According to HSE06, ordered Cu2CdGeSe0.5S0.5Te3 (space group Cm) has a volume of 26.8 Å^3/atom.
According to PBEsol+DMFT, Ir4RuSi5 (space group Cmmm) has a computed band-gap energy of 0.00 eV.
According to r²SCAN, ordered Ta0.5Nb0.5WCo4 (space group P3m1) has a cell parameter a of 4.673 angstrom, a cell length c of 7.633 angstrom, a calculated density of 12.80 g/cm³ and an average nearest-neighbor distance ⟨d_NN⟩ of 2.455 angstrom.
According to HSEsol, M'-LuO4Ta (space group P2/c) ((100) plane strained biaxially by +2%, remaining dimensions unchanged) has a computed band-gap energy of 5.70 eV.
At the PBEsol level, AlBa4Zn3 (space group Pmm2) (shear strain of +0.75% between the [100] and [001] directions) shows an electronic DOS in a window of about ±0.2 eV centered on the Fermi energy of 0.782 states/eV per atom, a strain energy per atom of 0.041 meV atom⁻¹ and a stress in shear of 0.053 GPa.
At the PBEsol+D3(BJ) level, MgZnSe2 (space group P-6m2) (+2% uniaxial strain along [0001]) shows a volume of 22.6 Å^3/atom.
At the r²SCAN+D3(BJ) level, In2Sb2Se3Te3 (space group P2/m) shows an E_f of -0.33 eV per atom.
At the PBEsol level, O3SeZn4 (space group I-42m) shows a calculated density of 5.790 g/cm³, an average nearest-neighbor distance ⟨d_NN⟩ of 2.042 angstrom, a cell parameter a of 4.874 angstrom, a cell length c of 9.379 angstrom and a ⟨d_NN⟩ (Se site, 4-fold coordination) of 2.364 angstrom.
At the r²SCAN level, ordered HfSi1.5Ge1.5C (space group R3m) shows a cell parameter a of 3.442 angstrom, a cell length c of 52.00 angstrom, a calculated density of 6.380 g/cm³ and an average nearest-neighbor distance ⟨d_NN⟩ of 2.171 angstrom.
At the r²SCAN+rVV10 level, HfReSe3Te (space group P3m1) (remark: doubtful) shows a G_Hill of 23.37 GPa, a modulus of elasticity (Hill average) of 55.06 GPa, a C11 of 96.31 GPa, a C12 of 11.15 GPa, a C13 of 8.19 GPa and a C33 of 35.99 GPa.
According to r²SCAN, MoNi4 (space group I4/m) has a C33 of 329.9 GPa, a C44 of 142.4 GPa, a Poisson's ratio (Voigt–Reuss–Hill average) of 0.326, a polycrystalline longitudinal elastic wave velocity v_l of 6.259 km/s, a polycrystalline transverse sound velocity of 3.183 km/s and a Debye temperature Θ_D from the average sound velocity of 472.9 K.
At the r²SCAN+rVV10 level, W4Mo3 (space group R-3m) shows a volume of 15.7 Å^3/atom.
According to MACE-MPA-0 (machine-learned potential), B2CdO4 (space group I4/m) has a G_Hill of 39.21 GPa, a modulus of elasticity (Hill average) of 92.65 GPa, a C11 of 112.7 GPa, a C12 of 10.11 GPa, a C13 of -18.29 GPa and a C33 of 293.8 GPa.
At the SevenNet-0 (machine-learned potential) level, Cu4RuTa (space group F-43m) shows a lowest zone-center optical phonon frequency (negative if imaginary) of 63.89 cm-1.
According to optPBE-vdW, Al5CdFe (space group Ama2) has an electronic DOS in a window of about ±0.4 eV centered on the Fermi energy of 0.354 states/eV per atom.
At the r²SCAN+D3(BJ) level, SSe7TiV3 (space group Pm) (at the lattice parameters of TiMo3SSe7) shows an electronic DOS in a window of about ±0.4 eV centered on the Fermi energy of 0.278 states/eV per atom, a spin polarization around the Fermi energy of 61.98 % and a largest local magnetic moment (spin contribution) of 1.120 Bohr magnetons.
According to PBEsol, Li2O6SeSi (space group R3) (at the lattice parameters of Li2SiTeO6) has a K_0 of 67 GPa.
According to r²SCAN, InLa6Pb2 (space group P-62m) has a volume of 34.5 Å^3/atom.
According to HSE06, CdI6K2Sn (space group R3) ((0001)-plane biaxial strain: -2%) has an average electron effective mass of 0.34 mₑ.
At the LDA level, Al4Au3IrTa4 (space group Amm2) (under 10 GPa) shows an electronic DOS in a window of about ±0.4 eV centered on the Fermi energy of 0.535 states/eV per atom.
At the MEAM (force field) level, Al2Fe7 (space group P-3m1) (under 10 GPa) shows a volume of 11.3 Å^3/atom.
According to MS0, Be2Hf (space group P6/mmm) (uniaxial strain ∥ [11-20]: +0.75%) has a volume of 12.9 Å^3/atom.
At the r²SCAN level, F6HfLiNa (space group P312) (remark: doubtful) shows an orientationally averaged effective hole mass (harmonic average) of 2.528 mₑ.
According to PBEsol, Ge (space group P4_32_12) ((100)-plane biaxial strain: -1.5%) has a median of the optical transition energies of 2.016 eV, a strain energy per atom of 4.247 meV atom⁻¹ and a mean in-plane normal stress in the tension-positive convention of -2.244 GPa.